Calculated properties

Task: estimate the PBE result for the (10-10) surface of TaNb5N6 in P-62m (4.4 Å film).
Answer: work function 3.79 eV

Q: What does PBEsol give for the MgPb(11-20) surface in R-3m (7.1 Å thin film)?
A: The work function is 3.57 eV.

Q: What does PBE give for the epsilon-titanium dihydride(101) surface (7.6 Å thin film)?
A: The work function is 4.09 eV.

Q: What does PBE give for the C2NbTi(10-10) surface in R-3m (5.4 Å thin film)?
A: The work function is 4.01 eV.

Task: estimate the PBE result for a neutral S vacancy in a sheet of GeSSe (36-atom cell) (remark: doubtful).
Answer: work function 4.94 eV

Q: What does LDA give for the GeNiPdSi(010) surface in Pmc21 (5.9 Å thin film)?
A: The work function is 4.56 eV.

Q: What does PBEsol give for the Co3Cu2(001) surface in C2/m (3.9 Å thin film)?
A: The work function is 4.48 eV.

Q: What does r2SCAN give for the (101) surface of MnSn2 in I4/mcm (6.2 Å film)?
A: The work function is 4.31 eV.